{"formula": "gaseous CHBrI2", "case": "name: bromodiiodomethane", "xc": "ωB97M-V without VV10//ωB97X-D3(BJ)", "magnitude of the dipole moment [D]": 0.70}
{"formula": "gaseous Si(NH2)(OMe)2", "case": "name: amidodimethoxosilicon", "xc": "ωB97M-V without VV10//ωB97X-D3(BJ)", "magnitude of the dipole moment [D]": 0.84}
{"formula": "gaseous In(C14H26N3)(Me)2 (C14H26N3 has SMILES CC(C)(C)NCc1ccc(CNC(C)(C)C)[n-]1)", "case": "from the crystal with space group P-1, 2 formula units per primitive cell, hypothetical packing copied from the Al analogue", "xc": "rev-vdW-DF2", "net dipole moment [D]": 2.57, "⟨In–N⟩ [Å]": 2.401, "⟨In–C⟩ [Å]": 2.177}
{"formula": "gaseous Ti(CH3)2Cl2", "xc": "ωB97X-D3(BJ)", "permanent electric dipole moment (μ) [D]": 2.15}
{"formula": "gaseous AlH2(iBu)", "case": "name: dihydrido(isobutyl)aluminium", "xc": "ωB97M-V without VV10//ωB97X-D3(BJ)", "magnitude of the dipole moment [D]": 1.02}
{"formula": "gaseous Cu(nacnac)", "case": "nacnac: N,N'-dimethyl-2,4-pentanediiminato", "xc": "PBE0-D3(BJ)", "molecular dipole [D]": 0.06, "HOMO eigenvalue [eV]": -5.25, "calculated HOMO–LUMO gap [eV]": 4.65, "zero-point energy (ZPE) [kJ/mol]": 508.7, "S°(298 K) [J/(mol K)]": 439, "harmonic frequency of the strongest IR band [cm-1]": 1525}
{"formula": "gaseous [In(SiMe3)3]2", "xc": "PBE0-D3(BJ)", "molecular dipole [D]": 0.01, "HOMO eigenvalue [eV]": -5.59, "calculated HOMO–LUMO gap [eV]": 4.27, "zero-point energy (ZPE) [kJ/mol]": 1759.4, "S°(298 K) [J/(mol K)]": 1186, "harmonic frequency of the strongest IR band [cm-1]": 858}
{"formula": "gaseous WF", "case": "name: tungsten monofluoride", "xc": "ωB97M-V without VV10//ωB97X-D3(BJ)", "magnitude of the dipole moment [D]": 2.58}